DFT results

At the r2SCAN, Reuss's bound at 300 K level, BeGa2O4 (space group I-42d) shows a bulk modulus in the Reuss approximation at room temperature from the r2SCAN meta-GGA of 146.5 GPa.
According to r2SCAN, Reuss's bound at 300 K, YThB5 (space group P21/c) has a bulk modulus in the Reuss approximation at room temperature from the r2SCAN meta-GGA of 135.7 GPa.
According to r2SCAN, Reuss's bound at 300 K, elpasolite Cs2KCrF6 has a bulk modulus in the Reuss approximation at room temperature from the r2SCAN meta-GGA of 35.7 GPa.
According to r2SCAN, Reuss's bound at 300 K, V3Cr3Al2 (space group Ia-3d) has a bulk modulus in the Reuss approximation at room temperature from the r2SCAN meta-GGA of 96.6 GPa.